A (101)-oriented surface of Rh<sub>5</sub>Zn<sub>4</sub>Si (space group #123) (11.6 Å film) was studied in r2SCAN, where its density of states within about 0.2 eV of the Fermi level equals 0.482 states/eV per atom.